{"formula": "bare W(110) slab", "case": "reaction APTES → Si(OEt)2(C3H8N)* + OEt* (APTES = (3-aminopropyl)triethoxysilane), surface cell area 1.13 nm²", "xc": "RPBE//r2SCAN+rVV10", "remark": "not checked against measurements", "reaction energy with the products still adsorbed and the surface annealed, referenced to the separated reactants [eV]": -0.85}
{"formula": "O at an interstitial site in a-InGaZnO4", "case": "at a site where it rests at charge 0 as a peroxide ion, with O bonded to Ga at 1.94 Å, Ga at 2.32 Å, and O bonded to Ga at 1.89 Å, Zn at 2.27 Å, Zn at 2.36 Å", "xc": "HSE06", "remark": "a learned potential made the glass; not checked against measurements, and a related check on crystals missed; the RPA puts such levels lower in energy; one site in one model", "(0/2-) level's depth below the conduction band minimum [eV]": 1.12}
{"formula": "aqueous-phase B–O bond scission by H2O, assisted by H3PO4, in the B(OH)2–OSi(OH)3 cluster model of borosilicate glass", "case": "3 additional explicit water molecules, 1 M etchant, associative mechanism", "xc": "r2SCAN-D4/SMD//B3LYP-D4", "remark": "this method missed its lab check; in ωB97M-V/SMD it lies below a neighboring minimum, so is no barrier from that side", "ΔG‡ of TS2 (2 H transfers) measured from the separated reactants at 25 °C [kJ mol⁻¹]": 38.5, "ΔG‡ for B-O bond cleavage via TS3 measured from the separated reactants at 25 °C [kJ mol⁻¹]": 47.1}
{"formula": "clean TiN(100) surface", "case": "reaction C2H3O2* → CH3* + CO2 at a full inhibitor layer of acetic acid (bound by AcOH → C2H3O2* + ½ H2; 5.6 per nm²), surface cell area 1.78 nm²", "xc": "optB88-vdW//r2SCAN+rVV10", "remark": "r2SCAN+rVV10 missed its lab check on layers' densities and losses; a higher saddle may lie on the way", "energy barrier to reaction [eV]": 2.53}
{"formula": "fluorinated α-Al2O3(0001), with 15.3 F per nm²", "case": "ligand transfer F* + SiCl4 → Cl* + SiFCl3, which hands Cl to a top Al atom (originally bonded to 3 O and 3 F; already with 1 Cl in place of as many F), 1.37 nm² cell", "xc": "r2SCAN+rVV10", "remark": "not checked against measurements", "adsorption energy before reaction (negative if bound) [eV]": -0.32, "ΔEr between separated reactants and separated products, surface in its lowest-lying structure found [eV]": 0.80}
{"formula": "gaseous Sn(iPr)(NMe2)3⁻", "case": "doublet, anion of: tris(dimethylamido)(isopropyl)tin", "xc": "ωB97X-D3(BJ)", "net Hirshfeld charge on the Sn atom [e]": 0.41, "net Hirshfeld charge on the isopropyl fragment [e]": -0.26, "Hirshfeld charge of the most electron-rich dimethylamido ligand [e]": -0.39, "highest charge on one dimethylamino ligand from Hirshfeld population analysis [e]": -0.37, "Hirshfeld Nα − Nβ for the Sn atom": 0.43, "Hirshfeld spin population on the isopropyl ligand": 0.06}
{"formula": "platinum (Pt)", "sg": "Fm-3m", "case": "substrate-free layer, 2.94 nm thick, parallel to the (100) plane, 15 monolayers", "xc": "r2SCAN on rescaled PBEsol geometries", "electronic density of states at the Fermi energy, N(EF) [states/(eV atom)]": 1.99}
{"formula": "antiparallel bilayer HfSe2 sliding from AbC AcB to AbC BaC stacking", "case": "anion sites in capitals, lowest plane first, at a biaxial strain of +2%", "xc": "HSE06-D3(BJ) on r2SCAN+rVV10 geometries", "remark": "not checked against measurements", "electrostatic potential step change (top − bottom, in vacuum) [mV]": -77.5, "half the magnitude of the change in 2D out-of-plane polarization on switching [pC/m]": 0.343}
{"formula": "a 5-layer stack of MoS2 in AbA CaC AbA BcB CaC stacking", "case": "sites lettered from the bottom, anions in capitals", "xc": "rev-vdW-DF2", "remark": "not checked against measurements", "lattice parameter fixed to that of the isolated monolayer [Å]": 3.163, "interlayer binding energy per unit area per interface [meV/Å²]": 22.66, "potential step ΔV (upper minus lower vacuum) [mV]": -126.2, "out-of-plane dipole moment per unit area P_2D (positive upward) [pC/m]": -1.117}
{"formula": "a shorted capacitor of tetragonal (P4mm) BaTiO3 (001) between SrO-ended SrVO3(001) electrodes", "case": "17 cation planes thick, ending in TiO2, cubic perovskite SrVO3 strained to fit the film, abrupt single-domain model", "xc": "PBEsol with a finer k-mesh on r2SCAN+rVV10 geometries", "remark": "the same calculation in r2SCAN+rVV10 missed its lab check; sensitive to spin; carriers spilled into the film in r2SCAN+rVV10, so barriers and fields reflect a pinned band edge, not the interface; includes any change in the interface's bonding", "electron barrier with polarization pointing away from the electrode minus that with it pointing toward the electrode [eV]": 0.49}
{"formula": "wurtzite indium nitride", "sg": "P63mc", "case": "Mo in an interstitial position", "xc": "r2SCAN with HSE06 band edges", "remark": "an unsure finite-size correction; a lower state may be missing; the guest may have taken a host atom's site; this method missed its lab check on levels", "0–0 transition energy for hole capture starting from charge state +5 [eV]": 0.25, "reorganisation energy λ for hole capture by a centre of charge +5 [eV]": 0.90, "⟨ħω⟩ (h⁺ capture, initial q = +5) [meV]": 85, "lower bound on the Huang–Rhys factor S for hole capture in charge state +5": 10.6, "classical NMP hole-capture barrier (initial charge state +5) [eV]": 0.12}
{"formula": "clean TiC(100) surface", "case": "reaction HfCl4 → HfCl3* + Cl*, surface cell area 1.21 nm²", "xc": "r2SCAN+rVV10", "net Bader charge of the reacting Ti atom at the TS [e]": 1.77, "net Bader charge of the reacting C atom at the TS [e]": -1.65, "net Bader charge of the reacting Hf atom at the TS [e]": 2.21, "net Bader charge of the reacting Cl atom at the TS [e]": -0.68}